clean NiSi(010) surface (indexed in Pnma with b as the shortest axis), surface Si atom (bonded to 4 Ni and Si, and to Hf of the adsorbate; 0.2 Å above the adsorbate-free surface's top heavy atom) beside intact adsorbed Hf(NMe2)4, 0.44 nm⁻² coverage / r2SCAN+rVV10 (remark: the thin slab distorts; the surface is metastable, as it has a lower form; partly dissociated, with a bond stretched by over 18%) / shortest bond length Si-Ni 2.28 Å / longest bond length Si-Ni 2.46 Å / bond length Si-Si 2.49 Å / bond length Si-Hf (to the adsorbate) 2.96 Å